Computed values

HSE06 run on BiTeF in P63mc, +2% biaxial strain in the (0001) plane, other dimensions held finished: theoretical minimum direct energy gap = 2.005 eV, strain energy = 6.528 meV per atom, mean biaxial stress (tension positive) = 1.744 GPa
PBE0 run on Ge2SiN4 in Imma, -1.5% biaxial strain in the (001) plane finished: theoretical minimum direct energy gap = 4.504 eV